First-principles data

With r²SCAN, we obtain for Ba₂Pd₃PtGa₄ [P4̄m2] a Ba-site V_zz of 2.49 ×10²¹ V/m², an asymmetry parameter of the electric field gradient at Ba of 0.67, an abs(C_Q) for Ba of 14.2 MHz and a Ba NQR frequency ν_NQR (highest line) of 7.61 MHz. Calculations on In₃SbS₆ [P2₁/m] with r2SCAN+rVV10 yield a Sb-site V_zz of -15.3 ×10²¹ V/m², an asymmetry parameter of the electric field gradient at Sb of 0.04, an abs(C_Q) for Sb of 201 MHz and a Sb NQR frequency ν_NQR (highest line) of 60.3 MHz.